Computed values

Within GGA-PBEsol, the band of the Si-O stretch of O bonded to Mo and Si (mixed with the Mo-O stretch of O bonded to Mo and Si; bend of OH bonded to Si; one mode per cell) at the reacting site after the step O-H* + MoO2Cl2 → O-MoO2Cl* + HCl on fully passivated Si(100)-2×1 with one OH on each dimer atom along one side of the row and one H on each along the other (A_cell = 1.2 nm²) (remark: not checked against measurements; the product may have lower forms) is found to have an IR intensity per cell with the field normal to the surface of 0.0 km/mol. The band of the symmetric N-C stretch of CH3 bonded to N (mixed with the rock of CH3 bonded to N; one mode per cell) at the reacting site after the step O-H* + O-Hf(C5H5)(NMe2)2* → (O)2Hf(C5H5)(NMe2)* + HNMe2 (earlier: HfCp(NMe2)3 binds at O-H and loses NMe2 as HNMe2) on amorphous SiO₂ slab bearing 4.1 OH per square nanometer of surface (A_cell = 1.5 nm²) was studied in GGA-PBEsol (remark: not checked against measurements; one small patch, and a learned potential made the glass; the product may have lower forms), where its IR intensity per cell with the field normal to the surface equals 32 km/mol.